First-principles data

r2SCAN+rVV10 gives the (100) surface of C10H12MnN2O6 (space group C2/c) (ending in half a plane of H over H) a calculated band gap energy at the crystal face of 3.17 eV. r2SCAN gives the (100) face of BaSn(PO4)2 (space group C2/m) (outermost layer O, subsurface O) a calculated band gap energy at the crystal face of 2.57 eV.